Calculated properties

ordered Sn₀.₅Si₀.₅O₂ (P2₁); PBEsol; effective mass of electrons 0.53 m₀
Hf3SnC4 (P-43m); PBE; effective mass of electrons 0.33 m₀